r²SCAN ΔSCF predicts that hafnium-site arsenic (As_Hf) in monoclinic HfO2 (charge +1, atom: Hf with 7 O at 2.03 to 2.28 Å, 3.8 Å from the defect) (remark: such values missed their lab check, which had only other elements; the frozen core may make Hf's shifts 10 to 20% too large) has a ΔE_B(Hf 4f) relative to the perfect crystal of 0.48 eV, an initial-state Hf 4f binding-energy shift with respect to the pristine crystal of 0.51 eV and a final-state contribution to the Hf 4f core-level shift relative to the perfect crystal of -0.03 eV.

r²SCAN ΔSCF gives Zn on Hf's site in HfSiO4 (space group I41/amd) (charge -2, atom: Hf with 8 O at 2.02 to 2.31 Å, 3.5 Å from the defect) (remark: such values missed their lab check, which had only other elements; the frozen core may make Hf's shifts 10 to 20% too large) a ΔE_B(Hf 4f) relative to the perfect crystal of -0.76 eV, an initial-state Hf 4f binding-energy shift with respect to the pristine crystal of -0.76 eV and a final-state contribution to the Hf 4f core-level shift relative to the perfect crystal of 0.00 eV.

r²SCAN ΔSCF on HSE06 geometries gives a Hf atom (bonded to 6 O at 2.06 to 2.59 Å and 1 Si at 2.68 Å; 1.7 Å from the defect's centre; 1.2 Å into the orthorhombic Hf0.5Zr0.5O2 from the interface) at an O vacancy (charge -2; 0.3 Å into the orthorhombic Hf0.5Zr0.5O2 from the interface) in a stack of orthorhombic Hf0.5Zr0.5O2(100) on amorphous SiO2 (remark: atoms' shifts narrowly missed their lab check; one small model of the interface; the alloy is an ordered stand-in; the frozen core made Hf's shifts 21% too large in test molecules) a core-level Hf 4f binding-energy shift (relative to the mean line inside the orthorhombic Hf0.5Zr0.5O2 without the defect) of -1.65 eV.

HSE06 ΔSCF on r²SCAN geometries gives Al on Zr's site next to a vacancy of O in HfZrO4 (space group Pc) (polar orthorhombic phase, Hf and Zr in alternate (001) planes, charge +1, on the O site with 2 Zr at 2.04 to 2.16 Å and 1 Hf at 2.13 Å, atom: Hf with 6 O at 2.01 to 2.15 Å, 2.3 Å from the defect) (remark: such values missed their lab check, which had only other elements; the frozen core may make Hf's shifts 10 to 20% too large) a ΔE_B(Hf 4f) relative to the perfect crystal of 0.28 eV.

LAK ΔSCF on r²SCAN geometries predicts that a Hf atom (bonded to 7 O at 2.04 to 2.27 Å; bonded to the added O; 3.2 Å into the amorphous HfO2 from the electrode's outer plane) at interstitial O (1.5 Å into the amorphous HfO2 from the electrode's outer plane) in a stack of TiN(001)/a-HfO2/TiN(001) stack with 5.2 extra O atoms per nm² (remark: atoms' shifts narrowly missed their lab check; one small model of the interface; the stack has a lower, rebuilt form; includes a wider rearrangement of the stack; atoms move off their sites; the frozen core made Hf's shifts 21% too large in test molecules) has a Hf 4f core-level shift (CLS) referenced to the same atom in the defect-free cell of -0.15 eV.